At the LDA level, a bilayer of BiTeCl (Cl-Bi-Te from the bottom) on BiTeCl (Te-Bi-Cl from the bottom) sliding from AbC AbC to AbC BcA stacking (sites lettered from the bottom, anions in capitals) (remark: not checked against measurements; the LDA lacks long-range dispersion) shows an interlayer binding energy (in AbC BcA stacking) of 8.43 meV/Å².
At the RPBE//rev-vdW-DF2 level, NH₂NH adsorbed at Rh(111) with 2.5 nm⁻² of pre-adsorbed Me-amd (1.57 nm² cell, Me-amd: N,N'-dimethylacetamidinate) (remark: the same calculation in rev-vdW-DF2 missed its lab check on clean surfaces; the clean surface's cell may differ in width) shows a ΔE_ads relative to the clean surface (positive = weaker adsorption) of 0.61 eV.